[r²SCAN+rVV10] Pmmn RuB2(001) deposited on P2_1/c La2SiO5(10-1) (remark: this method failed a lab check: work of separation): work of separation = 1.26 J/m²
[r²SCAN+rVV10] Pbcn Rh2O3(100) on P4/nmm SnO(001): work of separation = 1.72 J/m², shortest distance across = 2.51 Å, interface dipole = 1.47 eV
[r²SCAN+rVV10] Pmn2_1 Cu2HgSiS4(110) deposited on Pnma SrIn2O4(001): work of separation = 0.771 J/m², shortest distance across = 1.85 Å, interface dipole = 0.669 eV
[r²SCAN+rVV10] P4_2/mnm MnO2(100) deposited on P4_2/mnm GeO2(100): work of separation = 3.22 J/m², shortest distance across = 1.90 Å, interface dipole = -0.606 eV
[r²SCAN+rVV10] Pnma ThSe2(001) deposited on P3_121 BeF2(10-10): work of separation = 0.936 J/m², shortest distance across = 2.27 Å, interface dipole = -1.31 eV
[r²SCAN+rVV10] I4/mmm Ba2SnO4(001) on R-3m Ba3Nb2O8(01-12): work of separation = 0.573 J/m², shortest distance across = 2.57 Å, interface dipole = -0.424 eV
[r²SCAN+rVV10] P6/mmm SrAg5(10-10) on P63/mmc MoS2(0001), fit 2 (remark: this method failed a lab check: work of separation): work of separation = 0.946 J/m²
[r²SCAN+rVV10] Fm-3m AgBr(100) on Fm-3m GeTe(100): work of separation = 0.727 J/m², shortest distance across = 2.84 Å, interface dipole = 0.700 eV
[r²SCAN+rVV10] P63/mmc NiSb(10-10) on P-3m1 Mg3Nb6O11(11-20) (remark: this method failed a lab check: work of separation): work of separation = 1.24 J/m²
[r²SCAN+rVV10] Cmcm InBr(010) on Fd-3m Si(110), fit 3: work of separation = 1.03 J/m², shortest distance across = 2.34 Å, interface dipole = -1.35 eV
[r²SCAN+rVV10] Ia-3 Sc2O3(100) deposited on P-1 Ca2V2O7(100): work of separation = 1.44 J/m², shortest distance across = 1.82 Å, interface dipole = -0.622 eV
[r²SCAN+rVV10] Fd-3m ZnAl2O4(100) deposited on Pm-3m PbTiO3(100): work of separation = 2.30 J/m², shortest distance across = 1.87 Å, interface dipole = 1.49 eV
[r²SCAN+rVV10] Pm-3m YbPd(110) deposited on Fd-3m Ge(110) (remark: this method failed a lab check: work of separation): work of separation = 2.34 J/m²
[r²SCAN+rVV10] P4/mmm FePt(101) on Fd-3m LaRh2(111): work of separation = 3.16 J/m², shortest distance across = 2.52 Å, contact potential = 1.86 eV
[r²SCAN+rVV10] I4/mcm Mo5Ge3(101) deposited on P4_2/mnm MoO2(101): work of separation = 2.95 J/m², shortest distance across = 1.98 Å
[r²SCAN+rVV10] R-3c AlF3(01-12) deposited on C2/m ZnV2O6(001): work of separation = 1.32 J/m², shortest distance across = 1.84 Å, interface dipole = 3.46 eV
[r²SCAN+rVV10] Fm-3m Pd(100) deposited on Pm-3m BaZrO3(100) (remark: this method failed a lab check: work of separation): work of separation = 1.49 J/m²
[r²SCAN+rVV10] Fm-3m CaS(100) deposited on Cmce FeSi2(110): work of separation = 0.773 J/m², shortest distance across = 2.40 Å, interface dipole = -1.92 eV
[r²SCAN+rVV10] Fm-3m PbTe(111) deposited on R-3c Al2O3(01-12), coincidence cell 2: work of separation = 0.433 J/m², shortest distance across = 2.54 Å, interface dipole = -0.266 eV
[r²SCAN+rVV10] Fm-3m Ca(110) deposited on F-43m Li2AgSb(110) (remark: this method failed a lab check: work of separation): work of separation = 1.35 J/m²
[r²SCAN+rVV10] P3121 Te(10-10) on P63/mmc InSe(0001): work of separation = 0.243 J/m², shortest distance across = 3.49 Å, interface dipole = -0.104 eV
[r²SCAN+rVV10] Pnnm OsSb2(110) on P63/mmc MoTe2(0001): work of separation = 0.415 J/m², shortest distance across = 3.50 Å, interface dipole = -0.0937 eV
[r²SCAN+rVV10] R-3m KSmS2(10-14) deposited on P4mm BaTiO3(210): work of separation = 1.31 J/m², shortest distance across = 2.35 Å, interface dipole = -0.0772 eV
[r²SCAN+rVV10] Fm-3m MgS(100) deposited on P4_2/nmc ZrO2(101), coincidence cell 4: work of separation = 0.730 J/m², shortest distance across = 2.01 Å, interface dipole = -0.192 eV
[r²SCAN+rVV10] Fm-3m ScS(100) deposited on R-3m PtCoO2(01-12): work of separation = 2.28 J/m², shortest distance across = 1.98 Å, contact potential = -2.20 eV
[r²SCAN+rVV10] F-43m GaSb(110) on Pnma La2TiO5(001): work of separation = 0.776 J/m², shortest distance across = 1.85 Å, interface dipole = 1.50 eV
[r²SCAN+rVV10] Fd-3m CoCr2O4(111) deposited on 4H SiC(10-10): work of separation = 2.63 J/m², shortest distance across = 1.56 Å, interface dipole = -0.482 eV
[r²SCAN+rVV10] I4/mcm CsN3(100) on C2/c BiVO4(11-1): work of separation = 0.583 J/m², shortest distance across = 2.61 Å, interface dipole = -0.512 eV
[r²SCAN+rVV10] Pm-3m Ca3PN(110) deposited on Pm-3m SrTiO3(100), coincidence cell 2: work of separation = 2.86 J/m², shortest distance across = 1.82 Å, interface dipole = -2.28 eV
[r²SCAN+rVV10] P-4m2 Si3Ge(112) [diamond structure (110)] deposited on Amm2 La4O4Se3(110): work of separation = 1.75 J/m², shortest distance across = 1.62 Å, interface dipole = 0.974 eV
[r²SCAN+rVV10] Fm-3m Rh(111) deposited on R-3m GaGeTe(0001) (remark: this method failed a lab check: work of separation): work of separation = 1.43 J/m²
[r²SCAN+rVV10] Pna2_1 CdP2(100) deposited on R-3 BaSnF6(10-10): work of separation = 0.324 J/m², shortest distance across = 2.56 Å, interface dipole = 0.175 eV